| formula | space group | functional | remark | net magnetic moment [μB/atom] | measured |
|---|---|---|---|---|---|
| Ca4MgIr3O14 | R-3m, #166 | r2SCAN | the magnetic order is undecided | 0.24 | - |
| CoSbF6 | P1, #1 | r²SCAN+U+rVV10 | - | 0.00 | - |
| AgInO(AsO4) | P-1 | r2SCAN | - | 0.00 | - |
| Mo4Ir5Ge | Amm2 | r2SCAN | - | 0.00 | - |
| TaNiAs | Pnma | r2SCAN | - | 0.00 | - |
| Mg5CBi2 | Pnma, #62 | r²SCAN+rVV10 | - | 0.00 | - |
| Mg4SiN4 | Pbca, #61 | r2SCAN | - | 0.00 | - |
| Fe3O4 | Pm, #6 | r²SCAN+U | - | 0.64 | Fe3O4 (magnetite, Fd-3m): saturation moment per atom = 0.586 μB (0 K) |
| BaCuO2 | C2, #5 | r²SCAN+U | - | 0.00 | - |
| Mo4C | P21, #4 | r2SCAN | - | 0.00 | - |
| NaNi3Te2O12 | P-3, #147 | r2SCAN | the magnetic order is undecided | 0.17 | - |
| FeO | I-4m2, #119 | r2SCAN | - | 0.00 | - |
| Cu2Se3 | P-3m1, #164 | r²SCAN+rVV10 | - | 0.00 | - |
| Ca2RhSi | Cc | r2SCAN | - | 0.00 | - |
| AlZrMoS5 | Cm, #8 | r2SCAN | - | 0.00 | - |
| ZnCO3·5H2O | P1, #1 | r²SCAN+rVV10 | - | 0.00 | - |